Computed values

## diamond cubic silicon (space group Fd-3m), Zn at a substitutional site next to Zn at a substitutional site, charge -1, spin 1/2, about C2h symmetry, nucleus: Si with 4 Si at 2.35 to 2.36 Å, 3.81 Å from the atom with the most spin, mean of 4 alike
DD-PBE0 on HSE06 geometries results
remark: probably depends on the cell's size; the isotropic part lacks core polarization
isotropic ²⁹Si hyperfine coupling a: -4.62 MHz
axial ²⁹Si hyperfine coupling b (A∥ = a + 2b): -2.47 MHz

## 4H-silicon carbide (space group P6₃mc), F-for-C substitution next to a missing Si atom, 4H polytype, charge +1, spin 1, on the hexagonal site of Si and the quasi-cubic site of C, about Cs symmetry, nucleus: Si with 4 C at 1.82 to 1.90 Å, 1.82 Å from the atom with the most spin
HSE06 results
remark: the isotropic part lacks core polarization
isotropic ²⁹Si hyperfine coupling a: 12.0 MHz
axial ²⁹Si hyperfine coupling b (A∥ = a + 2b): -0.64 MHz

## β-silicon nitride, missing N atom, charge +2, spin 1/2, on the N site with 3 Si at a mean 1.73 Å, about Cs symmetry, nucleus: Si with 3 N at 1.68 Å, with the most spin
PBEsol on HSE06 geometries results
remark: this charge is never the stable one; the isotropic part lacks core polarization
isotropic ²⁹Si hyperfine coupling a: -103 MHz
axial ²⁹Si hyperfine coupling b (A∥ = a + 2b): -13.6 MHz

## zinc-blende Si₀.₅Ge₀.₅ (space group F-43m), interstitial Fe atom, an ordered alloy, charge 0, spin 1, about Td symmetry, nucleus: Si with 4 Ge at 2.40 Å, 9.9 Å from the atom with the most spin, mean of 12 alike
DD-PBE0 on HSE06 geometries results
remark: the isotropic part lacks core polarization
isotropic ²⁹Si hyperfine coupling a: 0.94 MHz
axial ²⁹Si hyperfine coupling b (A∥ = a + 2b): 0.07 MHz

## Si2N2O (space group Cmc21), O on N's site next to a vacancy of N, charge -1, spin 1/2, about C1 symmetry, nucleus: Si with 1 O at 1.70 Å, 1 N at 1.88 Å and 2 Si at 2.25 to 2.36 Å, with the most spin
PBEsol on HSE06 geometries results
remark: the isotropic part lacks core polarization
isotropic ²⁹Si hyperfine coupling a: -427 MHz
axial ²⁹Si hyperfine coupling b (A∥ = a + 2b): -22.4 MHz

## α-quartz SiO2 (space group P3221), interstitial F next to interstitial H, charge +1, spin 1/2, about C1 symmetry, nucleus: Si with 4 O at 1.59 to 1.69 Å, 1.69 Å from the atom with the most spin
HSE06 results
remark: HSE06, which gave the structure, may spread the hole too far; the isotropic part lacks core polarization
isotropic ²⁹Si hyperfine coupling a: 23.7 MHz
axial ²⁹Si hyperfine coupling b (A∥ = a + 2b): -0.78 MHz